r2SCAN+rVV10 run on Si(100)-(2×1), with one Cl on each dimer atom, etch step (*Ge)2(*SiCl)SiCl + Cl2(g) → (*Ge)2SiCl2 + *SiCl2 (Cl2 breaking the Si-Si dimer bond; Ge in place of two of the site's Si neighbours), 1.18 nm² cell finished: length of the new Si-Cl bond in the product (shorter of two) = 2.11 Å, length of the new Si-Cl bond in the product (longer of two) = 2.12 Å